At the B3LYP-D4/C-PCM level, the first transition state in the aqueous cleavage of the Si-H bond of Si(GeH3)3-H (a cluster model of SiGe) by NH2O⁻ (3 further explicit waters, etchant at 1 mol/L, associative path; at this point: Si-O forms) (remark: the vibrations don't confirm a saddle) shows a Si-H bond distance (bond to the leaving group) of 1.485 angstrom, an imaginary frequency magnitude of 14 cm^-1, an interatomic distance r(Si-O) for the developing bond of 2.674 angstrom and an angle θ between the incipient bond and the bond to the leaving group (LG) of 74 °.